Simulation summary

compound, space group, case, theory, result
BaGeF6, R-3, "(11-20) slab, F termination above F and F", DFT-r2SCAN, "shift of the outer F atoms toward the vacuum, relative to the slab midplane -0.02 Å"
α-PtZr, -, "(021) slab, Pt termination above Zr", DFT-r2SCAN, "shift of the outer Pt atoms toward the vacuum, relative to the slab midplane -0.24 Å"
RuNiCa2O6, C2/m, "(001) slab, half a plane of Ni termination above O", DFT-r2SCAN, "shift of the outer Ni atoms toward the vacuum, relative to the slab midplane -0.42 Å"
Rh2LaSi2, I4/mmm, "(101) slab, Si termination above Rh", DFT-r2SCAN, "shift of the outer Si atoms toward the vacuum, relative to the slab midplane -0.01 Å"
half-Heusler RhMnSb, -, "(100) slab, half a plane of Rh termination above MnSb", DFT-r2SCAN, "shift of the outer Rh atoms toward the vacuum, relative to the slab midplane -0.20 Å"
Al2CuAgSe4, I-42m, "(103) slab, half a plane of Ag termination above Se", DFT-r2SCAN, "shift of the outer Ag atoms toward the vacuum, relative to the slab midplane -0.83 Å"
MnSr2Sb2, Pnma, "(100) slab, half a plane of Sb termination above 2 Sb and Mn", r2SCAN+rVV10, "shift of the outer Sb atoms toward the vacuum, relative to the slab midplane 0.15 Å"
ScMnBa2S5, Cmc21, "(010) slab, S termination above S and Mn", r2SCAN+rVV10, "shift of the outer S atoms toward the vacuum, relative to the slab midplane 0.02 Å"
In3AgSb2Te2, P-4m2, "(001) slab, half a plane of Ag termination above Te", r2SCAN+rVV10, "shift of the outer Ag atoms toward the vacuum, relative to the slab midplane -1.41 Å"
CrB-type VB, -, "(001) slab, VB termination above VB", DFT-r2SCAN, "shift of the outer V atoms toward the vacuum, relative to the slab midplane -0.07 Å; shift of the outer B atoms toward the vacuum, relative to the slab midplane -0.05 Å"
Al2PdLa, Cmcm, "(010) slab, La termination above 2 Al", DFT-r2SCAN, "shift of the outer La atoms toward the vacuum, relative to the slab midplane -0.20 Å"
TiSb2, I4/mcm, "(110) slab, half a plane of Sb termination above Sb", DFT-r2SCAN, "shift of the outer Sb atoms toward the vacuum, relative to the slab midplane -0.04 Å"